DFT results

a-SiO2 with an OH site density of 4.1 sites/nm², reaction O-H* + Hf(NEtMe)4 → O-Hf(NEtMe)3* + HNEtMe (Hf(NEtMe)4 = tetrakis(ethylmethylamido)hafnium) at a full inhibitor layer of (dimethylamino)trimethylsilane (bound by SiMe3(NMe2) + H* → SiC3H9* + C2H7N; 2.8 per nm²), slab cell with a surface area of 1.45 nm² | r²SCAN+rVV10 (remark: not checked against measurements; one patch of a glass that a learned potential made; the separated products may be too high; the slab has a lower form) | reaction energy (from the separated reactants to the separated products) 0.24 eV
*MoI3 → *MoI2 + *I over Mo(321) | rev-vdW-DF2 (remark: this method puts whole depositions too far uphill; a bond is so stretched that an adsorbate may be little more than its pieces) | reaction energy (each species adsorbed separately) -0.20 eV
OH- and NH-terminated β-Si3N4(0001) (6.0 OH/nm², 6.0 NH/nm²), reaction O-H* + RuCpEt(CO)2 → O-RuEt(CO)2* + CpH (RuCpEt(CO)2 = dicarbonyl(cyclopentadienyl)(ethyl)ruthenium), slab cell with a surface area of 1.50 nm² | ωB97M-V//r²SCAN+rVV10 (remark: not checked against measurements; the slab has a lower form) | reaction energy (from the separated reactants to the adsorbed products) 0.41 eV | reaction energy (from the separated reactants to the separated products) 1.49 eV | desorption energy of the gaseous product 1.08 eV
dissociation of adsorbed CH3CH2CH2 into adsorbed CH3CH2CH and H on the Ni/Si-terminated NiSi(111) surface | r²SCAN+rVV10//rev-vdW-DF2 (remark: not checked against measurements) | reaction energy (each species adsorbed separately) -0.01 eV
SrTiO3 glass, reaction Ti-O + H2O → Ti-OH + H-O of one molecule with one Ti-O bond, mean value for 3 representative bonds | r²SCAN on r²SCAN+rVV10 geometries (remark: the same calculation in r2SCAN+rVV10 missed its lab check on reaction energies; a learned potential made the glass; the search is unsure in glasses with a metal; at some sites the attacked bond doesn't fully break) | reaction energy (from the free gas and the empty glass, negative if favourable) 0.00 eV
*CH2CC → *CHCC + *H over Ir(211) | r²SCAN+rVV10//rev-vdW-DF2 (remark: not checked against measurements) | reaction energy (each species adsorbed separately) 0.26 eV
AlN(10-10), with one NH2 on each top Al and one H on each top N, reaction N-H* + N-AlMeCl* → (N)2AlCl* + CH4 (later ligand exchange; following N-H* + AlMe2Cl → N-AlMeCl* + CH4; the grafted Al is bonded to one N and one NH2 of the surface), 0.93 nm² cell | HSE06-D3(BJ)//r²SCAN+rVV10 (remark: not checked against measurements) | reaction energy (to the separated products, at the best site found) 0.60 eV
CO2* ⟶ CO* + O* at the Si-terminated (011) facet of PtSi (lattice constants b < a < c) | rev-vdW-DF2 (remark: not checked against measurements; the surface itself rearranges) | reaction energy (each species adsorbed separately) 0.21 eV
Cu(100), with half a layer of Cl in fourfold hollows (c(2×2)), reaction BuSH → SBu* + H* (by S-H scission, on the surface's metal atoms; BuSH = butanethiol), 1.01 nm² cell | rev-vdW-DF2//r²SCAN+rVV10 (remark: not checked against measurements; other bonds change too) | reaction energy (from the separated reactants to the adsorbed products) 0.71 eV
*CH3C(CH2)O → *CH3C(CH)O + *H over Ru(0001) | r²SCAN+rVV10//rev-vdW-DF2 (remark: not checked against measurements) | reaction energy (each species adsorbed separately) -0.34 eV
cyclo[C(CH2CH3)(SiH3)CHCHCHCH](a) → cyclo[C(CH2CH3)(SiH2)CHCHCHCH](a) + H(a) step on a CoSi2(111) slab with Si termination | r²SCAN+rVV10//rev-vdW-DF2 (remark: not checked against measurements) | reaction energy (each species adsorbed separately) -1.58 eV
amorphous Ta2O5 with 4.7 OH per nm², reaction O-H* + Hf(MeCp)2Me2 → O-Hf(MeCp)Me2* + MeCpH (Hf(MeCp)2Me2 = dimethylbis(methylcyclopentadienyl)hafnium), 1.27 nm² cell | rev-vdW-DF2//r²SCAN+rVV10 (remark: not checked against measurements; one patch of a glass that a learned potential made; the slab has a lower form) | reaction energy (from the separated reactants to the adsorbed products) -1.27 eV | reaction energy (from the separated reactants to the separated products) -0.70 eV | desorption energy of the gaseous product 0.57 eV